DFT results

r2SCAN+D4+SOC run on orthorhombic MgSiPAs [I2_12_12_1] finished: hole mass (harmonic mean over directions) = 0.316 m_e
SCAN run on monoclinic ordered CuAlSe0.5S0.5Te [C2] finished: hole mass (harmonic mean over directions) = 0.370 m_e
DFT-LDA run on Sr3CaAu2Sb2 [P-4m2] finished: hole mass (harmonic mean over directions) = 0.086 m_e, highest zone-centre vibration of the computed cell = 184.7 cm⁻¹, energy of mixing from Sr2AuSb and Ca2AuSb in the Fm-3m structure = 10.04 meV/atom
r2SCAN+rVV10 run on Sn2BiNbO6 [R3] finished: hole mass (harmonic mean over directions) = 0.607 m_e
BEEF-vdW run on monoclinic AgZnSO4F [C2/c] (remark: doubtful) finished: hole mass (harmonic mean over directions) = 6.530 m_e
vdW-DF3-opt2 run on trigonal La2SSeH2 [P-3m1] finished: hole mass (harmonic mean over directions) = 0.889 m_e, shear modulus (Hill average) = 54.56 GPa, Young's modulus (Hill average) = 133.2 GPa, elastic constant C11 = 160.2 GPa, elastic constant C12 = 44.46 GPa
mBJ run on orthorhombic RbNa2AgO2 [Pnnm] (remark: doubtful) finished: hole mass (harmonic mean over directions) = 5.259 m_e
r²SCAN run on SrPdO3 [C2/m] finished: hole mass (harmonic mean over directions) = 2.266 m_e
GGA-PBEsol run on tetragonal Ba3Sc2Cu2O5Se2 [I4/mmm] finished: hole mass (harmonic mean over directions) = 0.818 m_e
r²SCAN run on tetragonal ordered In0.4Ga0.2Al0.4As [I-4m2] finished: hole mass (harmonic mean over directions) = 0.158 m_e
GGA-PBEsol run on monoclinic AuAsO2 [P2_1/m] finished: hole mass (harmonic mean over directions) = 0.973 m_e, shear modulus (Hill average) = 17.07 GPa, Young's modulus (Hill average) = 44.74 GPa, highest zone-centre vibration of the computed cell = 637.5 cm⁻¹, Poisson's ratio (Hill average) = 0.311, longitudinal speed of sound in a polycrystal = 2.669 km/s
mTASK run on Rb2PbZnF6 [Fm-3m] finished: hole mass (harmonic mean over directions) = 0.824 m_e
r2SCAN+SOC run on monoclinic SnPb2S2I2 [C2/m] finished: hole mass (harmonic mean over directions) = 0.278 m_e
GGA-PBEsol run on trigonal ordered Cs0.5K0.5LiTe [P-3m1] finished: hole mass (harmonic mean over directions) = 0.654 m_e, shear modulus (Hill average) = 11.38 GPa, Young's modulus (Hill average) = 28.37 GPa, elastic constant C11 = 35.81 GPa, elastic constant C12 = 6.37 GPa
DFT-LDA run on rhombohedral BaB2GeO6 [R-3] (remark: doubtful) finished: hole mass (harmonic mean over directions) = 2.277 m_e
TASK run on MgCd4ZnSe6 [P3m1] finished: hole mass (harmonic mean over directions) = 0.457 m_e